{"formula": "Sr₂TaNO₃", "sg": "Cmcm", "xc": "TASK", "theoretical band gap [eV]": 1.78}
{"formula": "SrYAgSe₃", "sg": "C2/m", "case": "neutral argon interstitial defect (Arᵢ), 36-atom supercell, referenced to the pure elements", "xc": "r²SCAN+SOC", "remark": "doubtful: it includes the strain energy of another functional's geometry", "formation energy [eV]": 2.10}
{"formula": "tricopper silicide", "sg": "C2/m", "case": "substitutional indium on the silicon site (In_Si), substituted fraction x = 1/8", "xc": "PET-MAD-S 1.6 (machine-learned potential)", "energy of substitution [eV]": 0.41}
{"formula": "Hf₂Pt₃Ni₃", "sg": "P6₃/mmc", "case": "substitutional yttrium on the hafnium site (Y_Hf) (site 2 of 2), substituted fraction x = 1/12", "xc": "rVV10", "remark": "doubtful: it includes the strain energy of another functional's geometry", "energy of substitution [eV]": 0.28}
{"formula": "Mn₂Ni₃Si", "sg": "P6₃/mmc", "case": "substitutional germanium on the silicon site (Ge_Si), substituted fraction x = 1/6", "xc": "GGA-PBEsol", "energy of substitution [eV]": 0.80}
{"formula": "HfNiSi₂", "sg": "P4/nmm", "case": "substitutional iron on the nickel site (Fe_Ni), substituted fraction x = 1/8", "xc": "DFT-LDA", "N(E) within ~0.4 eV of E_F [states/eV per atom]": 0.578}
{"formula": "TiPt₂CuAl₂", "sg": "P2/m", "case": "substitutional iron on the platinum site (Fe_Pt) (12-fold site), substituted fraction x = 1/12", "xc": "HSE", "remark": "doubtful", "total spin moment m_s of the cell [μB]": 3.874}
{"formula": "RuRhAlSi", "sg": "F-43m", "xc": "vdW-DF3-opt1", "N(E) within ~0.2 eV of E_F [states/eV per atom]": 0.301, "⟨v_F⟩ [10⁵ m/s]": 4.022}
{"formula": "BaPtZn₃", "sg": "I4mm", "xc": "HSE", "theoretical band gap [eV]": 0.00}
{"formula": "In₂HfO₅", "sg": "Cmcm", "case": "(0 0 1)-oriented surface, t_film = 5.4 Å", "xc": "HSE", "average distance from each atom to its closest neighbor [Å]": 1.999, "z_max − z_min of the slab's atomic positions [Å]": 3.501, "shortest nearest-neighbor distance [Å]": 1.935}
{"formula": "CsKLiSb", "sg": "P2₁/m", "xc": "HSE", "theoretical band gap [eV]": 1.57}
{"formula": "MgZn₃Mo₄O₁₆", "sg": "C2", "xc": "r²SCAN", "remark": "doubtful: two programs disagree under PBEsol", "directional harmonic mean hole mass ⟨1/m_h*⟩⁻¹ [m₀]": 2.341}
{"formula": "CuAl₂AsSe₂", "sg": "I-4m2", "case": "(1 0 0)-oriented surface, t_film = 5.9 Å", "xc": "r²SCAN", "remark": "doubtful", "work function [eV]": 4.85}
{"formula": "LaZnPO", "sg": "P4/nmm", "case": "(1 0 1)-oriented surface, t_film = 3.6 Å", "xc": "PET-OMAD-S (machine-learned potential)", "specific surface energy [J/m2]": 0.56}
{"formula": "InSnTe", "case": "isolated sheet", "xc": "GGA-PBEsol", "electron affinity χ [eV]": 4.47}
{"formula": "PtNi₄", "sg": "I4/m", "case": "neutral hydrogen interstitial defect (Hᵢ), 30-atom supercell, Ni-rich conditions", "xc": "MACE-MPA-0 (machine-learned potential)", "formation energy [eV]": 0.09}